Calculated properties

monoclinic Hf₃Se₂S₄ [C2/m, no. 12] by DFT-HSE06 → calculated minimum vertical gap between the valence and conduction bands 1.81 eV
orthorhombic Pb₃EuS₄ [Cmmm, no. 65] by r2SCAN+rVV10 → crystallographic density Dx 7.17 g cm⁻³, energy above the convex hull of competing phases 7 meV atom⁻¹, cohesive energy (E_coh) 4.12 eV per atom, density of states at the Fermi level 0.11 per eV per atom
Sr2ZnWO6 [C2/m], no spin by r2SCAN+U → heat of formation -2.70 eV per atom
tetragonal YNi₁₂ [I4/mmm, no. 139] by DFT-PBE → heat of formation -0.12 eV per atom
rhombohedral Ta₂Os₂Ga [R3̄m, no. 166] by DFT-r2SCAN → heat of formation -0.33 eV per atom
orthorhombic AcBiTe [Pnma, no. 62] by DFT-HSE06 → calculated energy band gap 0.81 eV
Hf9Ni11 [I4/m] by DFT-r2SCAN → heat of formation -0.42 eV per atom
Na2AgTl [Cmcm] by DFT-r2SCAN → average volume per atom 25.6 Å^3/atom
monoclinic B₂O₃ [C2, no. 5] by DD-r2SCANH → calculated energy band gap 12.35 eV; vs experiment: B2O3 (amorphous): optical gap = 7.2 eV (UV absorption edge)
orthorhombic DyMg₇ [Cmcm, no. 63] by DFT-PBE → modulus of elasticity in shear 18 GPa, elastic modulus 47 GPa
monoclinic Rb₈Pd₃Sb₈ [C2/m, no. 12] by DFT-PBEsol → heat of formation -0.43 eV per atom
orthorhombic Rb₂Ce₂ZnTe₅ [Cmcm, no. 63] by r2SCAN+rVV10 → heat of formation -1.42 eV per atom